We ran PET-OMat-S (machine-learned potential) on RhCu₅ in C2/m and found that its bulk modulus is 156 GPa.

We ran DFT-PBEsol on LaF3 in P63/m and found that its bulk modulus is 54 GPa. As measured, LaF3 (tysonite, P-3c1) has a bulk modulus of 104.9 GPa.

We ran MACE-MPA-0 (machine-learned potential) on La₂Ir₂Ag in Cmmm and found that its bulk modulus is 81 GPa.

We ran DFT-PBEsol on MgCdZnS₃ in P6₃mc and found that its bulk modulus is 64 GPa.

We ran DFT-PBEsol on Hf3Rh in Cmcm and found that its bulk modulus is 136 GPa.

We ran PET-OMat-S (machine-learned potential) on La₃FeAl₂O₉ in Cmmm and found that its bulk modulus is 163 GPa.

When Sr₂ZrTiN₄ in P4mm is calculated with PET-MAD-S 1.6 (machine-learned potential), the bulk modulus is 116 GPa.

We ran DFT (r2SCAN) on MnFeRhGe in F-43m and found that its bulk modulus is 137 GPa.

When Ca₂LaYGa₄Si₄ in C2/m is calculated with DFT-PBEsol, the bulk modulus is 64 GPa.

We ran rVV10 on NbHfPt₂Te₈ in C2/m and found that its bulk modulus is 40 GPa.

We ran GFN1-xTB (tight binding) on Ag₇Cu in Fm3̄m and found that its bulk modulus is 109 GPa.

We ran MACE-MPA-0 (machine-learned potential) on TiW₂TaCo₈ in P3m1 and found that its bulk modulus is 210 GPa.